NiZnAs [P4/nmm], neutral Zn-on-Ni antisite, 24-atom cell, from the pure elements by DFT (LDA) (remark: doubtful: it includes the strain energy of another functional's geometry) -> formation energy E_f 0.82 eV
Ba2Bi2Sn [No. 127], H_i⁰ center, supercell size: 30 atoms, reference: pure elements by DFT-PBEsol (remark: doubtful) -> formation energy E_f 0.13 eV
IrY8Zn2 [No. 2], Y_Zn⁰ center, supercell size: 33 atoms, reference: pure elements by DFT-PBEsol -> formation energy E_f 1.60 eV
AgSn2 [No. 139], Va_Sn⁰ center, 27-atom cell, Ag-rich growth conditions by PET-OMat-S (machine-learned potential) -> formation energy E_f 0.42 eV
Mn8Si [I4/mmm], neutral Si-on-Mn antisite (next to 11 Mn and 1 Si), 27-atom cell, Mn-rich by MACE-MPA-0 (machine-learned potential) -> formation energy E_f 0.54 eV
VMoPt4Si6 [Pm], neutral N interstitial, 24-atom cell, from the pure elements by DFT-r2SCAN -> formation energy E_f 1.43 eV
GaMo6Pt [No. 200], Va_Mo⁰ center, supercell size: 32 atoms, reference: pure elements by DFT-HSE06 (remark: doubtful: it includes the strain energy of another functional's geometry) -> formation energy E_f 3.37 eV
Hf3VS2Se6 [Cm], neutral Hf vacancy (next to 1 S and 5 Se), 36-atom cell, from the pure elements by rVV10 -> formation energy E_f 6.20 eV